Computed values

- C10H18N2NiO8 in P21/c: r2SCAN+rVV10 quadrupole coupling size (Ni) 9.14 MHz, highest NQR line (Ni) 4.58 MHz
- GaFe$_4$V in Cmmm: DFT-r2SCAN quadrupole coupling size (Ga) 5.68 MHz, highest NQR line (Ga) 2.89 MHz
- Sn$_2$In$_2$LaBa in P$\bar{3}$m1: DFT-r2SCAN quadrupole coupling size (La) 20.5 MHz, highest NQR line (La) 4.40 MHz, field gradient Vzz (In) -2.47 ×10²¹ V/m², field gradient's asymmetry (In) 0.00, quadrupole coupling size (In) 46.0 MHz, highest NQR line (In) 7.67 MHz
- InCuSeS in R3m: DFT-r2SCAN quadrupole coupling size (S) 7.09 MHz, highest NQR line (S) 3.54 MHz